{"compound": "La3BiSe2", "space_group": "P-3m1", "system": "+1.5% biaxial strain in the (0001) plane, other dimensions held", "method": "DFT (r2SCAN)", "average nearest-neighbour interatomic distance [Å]": 3.151, "smallest first-neighbour distance of bismuth [Å]": 3.285, "longest Bi–X distance (X = first-shell neighbor) [Å]": 3.285}